NbN (#187), Ge diffusion via vacancies, replacing nitrogen, with a nitrogen-site vacancy as its partner by PBEsol on r2SCAN geometries (remark: not checked against measurements; a structure wasn't relaxed in its final electronic state) → Eb(solute–vacancy), with Eb > 0 for attraction 0.34 eV
beta-Si3N4 (#176), (Ti_Si–Mg_Si) defect complex, total magnetic moment 1 μB for q = -1 and 0 μB for q = -2 by HSE (remark: such values missed their lab check) → effective mode energy in charge state -1, one-dimensional -1/-2 configuration coordinate 65 meV, E_rel (q = -2, from the q = -1 geometry) 0.91 eV, S (q = -2, from the q = -1 geometry) 11, effective mode energy in charge state -2, one-dimensional -1/-2 configuration coordinate 75 meV, photoluminescence linewidth at 0 K for recombination of a conduction-band electron with the defect in charge state -1 0.67 eV
an antiparallel bilayer of MoGe2N4 sliding from AbBcBbA BaAcAaB to AbBcBbA CbBaBbC stacking, sites lettered from the bottom, anions in capitals by DFT-LDA (remark: not checked against measurements) → cell parameter a (kept at the isolated-layer value) 2.979 Å, sliding barrier (out of AbBcBbA BaAcAaB stacking) 47.39 meV per unit cell, sliding barrier per area (out of AbBcBbA BaAcAaB stacking) 6.167 meV/Å², sliding barrier (out of AbBcBbA CbBaBbC stacking) 0.60 meV per unit cell, peak interlayer shear stress (out of AbBcBbA BaAcAaB stacking) 1273 MPa
amorphous In-Zn oxide (In:Zn = 1:3), Zn atom (with a share of the trapped electrons; neighbours O at 1.98, 2.05 and 2.10 Å; nearest metal Zn at 2.45 Å; 4.29 Å from the defect) at interstitial H (charge -1; as a hydroxyl; nearest metals Zn at 2.4 Å, Zn at 2.4 Å, Zn at 2.7 Å, Zn at 2.8 Å and Zn at 2.9 Å) by r2SCAN ΔSCF (remark: not checked against measurements; a learned potential made the glass; it may ionize in a larger cell; metals trap two of the electrons, and in HSE06 such forms are almost never as stable as charge +1; includes a lasting rearrangement of the glass; without the cell's charged background, about 0.2 eV higher per unit of positive charge) → ΔBE(Zn 2p) relative to the Zn mean in the defect-free film -0.08 eV
OH adsorbed on GaAs(110), with one OH on each top Ga and one H on each top As, coverage 0.74 × 10¹⁴ cm⁻², molecular state by HSE06-D3//r2SCAN+rVV10 (remark: not checked against measurements; the surface is metastable, as it has a lower form; at best metastable, as a reacted form is lower in r2SCAN+rVV10; a bond of the surface opens) → adsorption energy E_ads (negative = exothermic) -1.58 eV
F-43m phase of SiGe with V-for-Ge substitution at 6.25% of the Ge positions (doping level 1.5×10²¹ cm⁻³), ordered alloy, periodically repeated neutral dopants, lattice constants fixed at the undoped r2SCAN values, no SOC by LAK on r2SCAN geometries (remark: not checked against measurements) → EV(doped) − EV(undoped) with the host cores aligned -0.125 eV, valence-band-edge spectral weight after doping 79 %, percentage contribution of vanadium to the valence band maximum (VBM) 20 %, valence band edge spin splitting (minority minus majority) 0.232 eV
monoclinic ZrO2 (P21/c), Al on Zr's site next to Ga on Zr's site, in its lowest form at each charge by r²SCAN (remark: not checked against measurements) → relaxation volume in charge state -2 with the Fermi level at the valence band maximum -2.1 Å3, Ω_rel for q = -2 with EF at the conduction-band minimum -2.3 Å3, strain derivative of the defect formation energy, dE_f/dε, for biaxial tension in the (001) plane, q = -2, EF at the VBM 205 meV/%, strain derivative of the defect formation energy under uniaxial tension along [100], charge state -2, Fermi level at the VBM -44 meV/%
amorphous In-Ga-O with In:Ga = 1:2, O atom (bonded to 1 In and 3 Ga; 3.01 Å from the defect) at an O vacancy holding one H (charge -1; as H on metal; the missing O was bonded to 2 In and 1 Ga; nearest metals Ga at 1.6 Å, In at 2.4 Å, In at 2.5 Å, Ga at 3.2 Å and Ga at 3.4 Å) by LAK on r2SCAN geometries (remark: such values missed their lab check; a learned potential made the glass; metals trap two of the electrons, and in HSE06 such forms are almost never as stable as charge +1; includes a lasting rearrangement of the glass) → NQCC C_Q for ¹⁷O 3.53 MHz